Calculated properties

A substitutional C impurity at the N site in beta-Si3N4 (P6_3/m, #176) (charge 0, spin 1/2, on the N site with 3 Si at a mean 1.73 Å, about C3h symmetry, nucleus: N with 3 Si at 1.73 Å, 2.85 Å from the atom with the most spin, mean of 3 alike) was studied in hybrid DFT (HSE06), where its ¹⁴N HFC principal value Aii (lowest in magnitude) equals -0.80 MHz, its intermediate-magnitude principal value of the ¹⁴N hyperfine tensor equals -0.87 MHz, its largest-magnitude principal component of the nitrogen-14 hyperfine interaction equals -1.10 MHz and its core spin-polarisation contribution to the ¹⁴N Fermi contact term equals 0.04 MHz.

Within hybrid DFT (HSE06), a Si–vacancy defect pair (Si_{Ga}–V_{Ga}) in Ga1 N1 (charge +1, spin 3/2, about C1 symmetry, nucleus: N with 3 Ga at 1.92 to 1.94 Å, 3.6 Å from the atom with the most spin, mean of 2 alike) (remark: a state with opposed spins is lower; the ground state is unsure) is found to have a ¹⁴N HFC principal value Aii (lowest in magnitude) of -1.21 MHz, an intermediate-magnitude principal value of the ¹⁴N hyperfine tensor of -1.27 MHz, a largest-magnitude principal component of the nitrogen-14 hyperfine interaction of 37.7 MHz and a core spin-polarisation contribution to the ¹⁴N Fermi contact term of -13.2 MHz.